Calculated properties

[LDA] WMo3Te8 (P-6m2), Sb substituting for Te (site 4 of 4), 4.17% Sb: calculated widest DOS gap near the Fermi level E_F = 0.332 eV, calculated energy gap between occupied and unoccupied states = 0.000 eV